When Ce-doped antipolar orthorhombic Pbca ZrO₂ with 12.5% of the cation sites occupied by Ce (coherent with the (111) plane of the polar phase at +2% biaxial strain, in its own most stable orientation, one SQS supercell (Zr₂₈Ce₄O₆₄)) is calculated with HSE06 on r2SCAN+rVV10 geometries (remark: not checked against measurements), the calculated band gap Eg (counting any defect levels) is 3.8 eV.